First-principles data

When Ag3AsS4 in Pmn21 is calculated with r2SCAN, the ρ is 4.84 g cm⁻³, the energy relative to competing phases is -2 meV/atom and the E_coh is 3.06 eV/atom. When ScNiAl2 in Cmcm, #63 is calculated with r2SCAN, the ρ is 4.15 g cm⁻³, the energy relative to competing phases is -51 meV/atom, the E_coh is 4.65 eV/atom and the Fermi-level density of states is 0.40 per eV per atom. When MgSiN2 (Pna21) is measured, the density is 3140 kg/m³ (ceramic, 300 K). We ran r²SCAN+rVV10 on orthorhombic MgSiN2 in Pna21, #33 and found that its ρ is 3.16 g cm⁻³, its energy relative to competing phases is -215 meV/atom and its E_coh is 5.48 eV/atom. We ran r2SCAN on Y5Sb4S in R-3m, #166 and found that its ρ is 5.70 g cm⁻³, its energy relative to competing phases is 27 meV/atom, its E_coh is 4.92 eV/atom and its Fermi-level density of states is 0.21 per eV per atom. We ran r²SCAN+D4 on Ge5Se6 in R-3m, #166 and found that its ρ is 5.60 g cm⁻³, its energy relative to competing phases is 65 meV/atom and its Fermi-level density of states is 0.34 per eV per atom. When Nd4Rh2Hg5 in P2/m, #10 is calculated with r2SCAN, the ρ is 10.72 g cm⁻³, the energy relative to competing phases is 8 meV/atom and the Fermi-level density of states is 0.66 per eV per atom. When CaV2O6 in C2/m, #12 is calculated with r²SCAN+U, the ρ is 3.10 g cm⁻³ and the energy relative to competing phases is -11 meV/atom. We ran r2SCAN on KMgP in P4/nmm and found that its ρ is 2.09 g cm⁻³, its energy relative to competing phases is -167 meV/atom and its E_coh is 2.79 eV/atom. We ran r2SCAN on CaFe2O4-type CaGa2O4 and found that its ρ is 5.63 g cm⁻³, its energy relative to competing phases is 8 meV/atom and its E_coh is 5.18 eV/atom. When Ag2Cu2O3 in I41/amd is calculated with r²SCAN+U, the ρ is 6.99 g cm⁻³ and the energy relative to competing phases is -1 meV/atom. When Pd5GaBi in P4/mmm is calculated with r2SCAN, the ρ is 11.47 g cm⁻³, the energy relative to competing phases is 32 meV/atom, the E_coh is 4.04 eV/atom and the Fermi-level density of states is 0.24 per eV per atom. When Li6ZnGe2 in C2/m, #12 is calculated with r2SCAN, the ρ is 2.80 g cm⁻³, the energy relative to competing phases is 34 meV/atom, the E_coh is 2.42 eV/atom and the Fermi-level density of states is 0.17 per eV per atom. When NbMo5 in Cmmm is calculated with r2SCAN, the ρ is 9.92 g cm⁻³, the energy relative to competing phases is 0 meV/atom, the E_coh is 5.83 eV/atom and the Fermi-level density of states is 0.49 per eV per atom. When CaNiIn4 in Cmcm, #63 is calculated with r2SCAN, the ρ is 6.90 g cm⁻³, the energy relative to competing phases is 14 meV/atom, the E_coh is 3.10 eV/atom and the Fermi-level density of states is 0.33 per eV per atom. We ran r²SCAN+rVV10 on NbFeGe in P-62m, #189 and found that its ρ is 8.44 g cm⁻³, its energy relative to competing phases is 16 meV/atom, its E_coh is 5.62 eV/atom and its Fermi-level density of states is 0.51 per eV per atom. When AgFe2Mo3O12 in P-1, #2 is calculated with r²SCAN+U, the ρ is 4.52 g cm⁻³ and the energy relative to competing phases is 19 meV/atom.